Calculated properties

At the HISS+SOC level, Ni₂CuTe₄S₂ [Cm, monoclinic] shows a calculated electronic band gap of 0.00 eV.
According to hybrid DFT (HSE06), the (010) surface of CdHgS2 [Pmc21] (21.5 Å film) has an ionisation energy of 6.40 eV.